{"compound": "Ga₄AlPAs₄ (100) surface", "space_group": "I4̄m2", "system": "8.0 Å thin film", "method": "HSE06", "calculated smallest direct gap [eV]": 2.122}
{"compound": "CsReN₂F₂", "space_group": "C2/c", "method": "PBE0@PBE", "calculated smallest direct gap [eV]": 2.701}
{"compound": "HfSSe", "space_group": "C2/m", "system": "nanosheet, 2-layer", "method": "LDA", "calculated smallest direct gap [eV]": 0.443}